Computed values

## low-cristobalite SiO2(101) carrying 4.9 single (Q³) SiOH groups per 100 Å², reaction O-Zr(C5H5)(NMe2)2* + NH3 → O-Zr(NH2)(NMe2)2* + CpH (co-reactant's ligand exchange; following O-H* + ZrCp(NMe2)3 → O-Zr(C5H5)(NMe2)2* + HNMe2; the grafted Zr is bonded to one O of the surface), simulation cell of area 1.63 nm²
r²SCAN+rVV10 results
TS bond length of the new H-C bond: 1.31 Å
TS bond length of the new Zr-N bond: 2.18 Å
TS bond length of the scissile N-H bond: 1.45 Å
Zr-C distance at the transition state (a bond that the reaction breaks, shortest of 5): 4.05 Å
Zr-C distance at the transition state (a bond that the reaction breaks, longest of 5): 4.36 Å
transition-state ν_imag (lower bound): 843 1/cm